DFT results

With r2SCAN meta-GGA, we obtain for YPtAl [Pnma] a ΔE_f of -1.24 eV/atom.

Calculations on S on Cl's site in MgZnGeSeBrCl3 [P3m1] with the study of a defect (r2SCAN+rVV10, against HSE06's band edges, with one trapped carrier's self-interaction removed) yield a formation energy of the defect with the Fermi level at mid-gap, under growth conditions that favour it of 0.03 eV.

Calculations on orthorhombic BeSiN2 with r2SCAN+rVV10 yield a ΔE_f of -1.46 eV/atom.

With r2SCAN meta-GGA, we obtain for orthorhombic RaLaY4O8 (radium lanthanum yttrium oxide) [Pmn2_1] a volume of 15.3 Å³/atom.